Calculated properties

The initial uptake of trimethylaluminium after the inhibitor acetic acid (100 Pa; a full layer wherever it stays) on bare Cu(111) vs. a-Al2O3 (7.2 OH/nm²) (precursor at 10 Pa) was studied in transition-state theory on optB88-vdW//r²SCAN+rVV10 (no better than guessing on published processes) (remark: r2SCAN+rVV10 missed its lab check on sticking probabilities; first steps on ideal surfaces, not a film's selectivity; one patch of a glass that a learned potential made; the slab has a lower form; this approach missed its lab check on selectivity; uptake on Al2O3 is rough; uptake on Cu(111) is rough), where its log10 of the uptake rate on Cu(111) over that on Al2O3 (250 °C) equals 1.3 and its log10 of the uptake rate on Cu(111) over that on Al2O3 (350 °C) equals 0.7.